{"formula": "Mg6Rh5Au(010) slab", "sg": "Cmmm", "xc": "RPBE", "chlorine adsorption energy calculated with the RPBE functional [eV]": -1.50}
{"formula": "Mg3Ni2Al(111) slab", "sg": "Fd-3m", "xc": "RPBE", "chlorine adsorption energy calculated with the RPBE functional [eV]": -2.13, "adsorption energy of OH calculated with the RPBE functional [eV]": -1.58, "RPBE-calculated ΔE_ads(Cl) − ΔE_ads(OH) [eV]": -0.55}